Computed values

r2SCAN gives an O atom (neighbours Zn at 1.98 Å (which has 4 O), Zn at 2.00 Å (5 O), In at 2.07 Å (5 O), In at 2.29 Å (4 O); 2.69 Å from the defect) at interstitial H (charge -1; as H on metal; nearest metals In at 1.8 Å, In at 2.9 Å, Zn at 3.3 Å, In at 3.4 Å and Zn at 3.5 Å) in InGaZnO4 in a low-density amorphous state at 5.24 g/cm³ (remark: such values missed their lab check; a learned potential made the glass; usually not the lowest form at this charge; the sign means little, as η is near 1) an electric quadrupole coupling constant C_Q of the O-17 nucleus of 2.67 MHz and a η (EFG) of 0.98.
HSE06 on r²SCAN geometries predicts that an O atom (bonded to 1 Ga and 3 Zn; 3.68 Å from the defect) at an O vacancy (charge +2; the missing O was bonded to 1 Ga and 3 Zn; nearest metals Ga at 2.1 Å, Zn at 2.2 Å, Zn at 2.2 Å, Zn at 2.2 Å and Ga at 3.0 Å) in amorphous Ga-Zn-O with Ga:Zn = 1:1 (remark: such values missed their lab check; a learned potential made the glass; includes a lasting rearrangement of the glass) has an electric quadrupole coupling constant C_Q of the O-17 nucleus of 1.77 MHz.
LAK on r²SCAN geometries predicts that an O atom (bonded to 1 In, 1 Ga and 1 Zn; 2.89 Å from the defect) at an O vacancy holding one H (charge -1; as H on metal; the missing O was bonded to 1 In, 2 Ga and 1 Zn; nearest metals Ga at 1.6 Å, In at 1.8 Å, Ga at 2.1 Å, Zn at 2.6 Å and Zn at 3.6 Å) in amorphous In-Ga-Zn oxide (In:Ga:Zn = 1:2:1) (remark: such values missed their lab check; a learned potential made the glass; metals trap two of the electrons, and in HSE06 such forms are almost never as stable as charge +1) has an electric quadrupole coupling constant C_Q of the O-17 nucleus of 4.54 MHz.
LAK on r²SCAN geometries gives an O atom (bonded to 2 In, 1 Ga and 1 Zn; 2.57 Å from the defect) at an O vacancy (charge +2; the missing O was bonded to 2 In and 2 Zn; nearest metals In at 2.2 Å, Zn at 2.3 Å, Zn at 2.4 Å, In at 2.5 Å and In at 3.4 Å) in In-Ga-Zn oxide (amorphous, 4:2:3 metal atomic ratio) (remark: such values missed their lab check; a learned potential made the glass) an electric quadrupole coupling constant C_Q of the O-17 nucleus of 3.35 MHz.
HSE06 on r²SCAN geometries gives an O atom (bonded to 2 In, 1 Ga and 1 Zn at 1.91 to 2.16 Å) in In-Ga-Zn oxide (amorphous, 2:1:1 metal atomic ratio) (pristine, quenched model 4) (remark: such values missed their lab check; a learned potential made the glass) an electric quadrupole coupling constant C_Q of the O-17 nucleus of 0.43 MHz.
HSE06 on r²SCAN geometries predicts that an O atom (bonded to 2 In, 1 Ga and 1 Zn; 2.92 Å from the defect) at interstitial H (charge -1; as H on metal; nearest metals In at 1.7 Å, In at 2.1 Å, In at 3.1 Å, In at 3.5 Å and Ga at 4.0 Å) in amorphous In-Ga-Zn oxide (In:Ga:Zn = 3:1:1) (remark: such values missed their lab check; a learned potential made the glass; usually not the lowest form at this charge; includes a lasting rearrangement of the glass) has an electric quadrupole coupling constant C_Q of the O-17 nucleus of -2.18 MHz.
r²SCAN with semicore states predicts that an O atom (bonded to 2 In and 2 Zn at 2.08 to 2.18 Å) in amorphous In-Ga-Zn oxide (In:Ga:Zn = 1:1:4) (defect-free, quenched sample 2) (remark: such values missed their lab check; a learned potential made the glass; the sign means little, as η is near 1) has an electric quadrupole coupling constant C_Q of the O-17 nucleus of 2.10 MHz.
r2SCAN predicts that an O atom (bonded to 1 In and 2 Ga at 1.82 to 2.27 Å) in amorphous In-Ga-O with In:Ga = 1:1 (pristine, quenched model 4) (remark: such values missed their lab check; a learned potential made the glass) has an electric quadrupole coupling constant C_Q of the O-17 nucleus of 5.28 MHz and a η (EFG) of 0.75.
r2SCAN predicts that an O atom (bonded to 2 In and 2 Zn; 2.59 Å from the defect) at an O vacancy holding one H (charge +1; as H on metal; the missing O was bonded to 4 In; nearest metals In at 2.1 Å, In at 2.2 Å, In at 2.8 Å, Zn at 3.2 Å and In at 3.2 Å) in amorphous In-Zn-O with In:Zn = 1:1 (remark: such values missed their lab check; a learned potential made the glass; includes a lasting rearrangement of the glass) has an electric quadrupole coupling constant C_Q of the O-17 nucleus of -3.45 MHz and a η (EFG) of 0.81.
r2SCAN predicts that an O atom (bonded to 4 In; 2.67 Å from the defect) at an O vacancy holding one H (charge +1; as H on metal; the missing O was bonded to 4 In; nearest metals In at 2.0 Å, In at 2.4 Å, In at 2.5 Å, In at 2.6 Å and In at 3.2 Å) in amorphous In-Ga oxide (In:Ga = 3:1) (remark: such values missed their lab check; a learned potential made the glass) has an electric quadrupole coupling constant C_Q of the O-17 nucleus of -2.90 MHz and a η (EFG) of 0.70.
LAK on r²SCAN geometries gives an O atom (bonded to 3 Ga; 2.63 Å from the defect) at interstitial H (charge -1; as H on metal; nearest metals Ga at 1.5 Å, Ga at 1.8 Å, Ga at 3.0 Å, Ga at 3.1 Å and Ga at 3.2 Å) in amorphous Ga-Zn-O with Ga:Zn = 5:1 (remark: such values missed their lab check; a learned potential made the glass; usually not the lowest form at this charge) an electric quadrupole coupling constant C_Q of the O-17 nucleus of 4.56 MHz.
LAK on r²SCAN geometries gives an O atom (bonded to 3 Ga; 3.69 Å from the defect) at interstitial H (charge +1; as a hydroxyl; nearest metals Ga at 2.3 Å, Ga at 2.4 Å, Ga at 2.5 Å, Ga at 2.8 Å and Ga at 3.4 Å) in amorphous In-Ga-O with In:Ga = 1:5 (remark: such values missed their lab check; a learned potential made the glass; includes a lasting rearrangement of the glass) an electric quadrupole coupling constant C_Q of the O-17 nucleus of 5.68 MHz.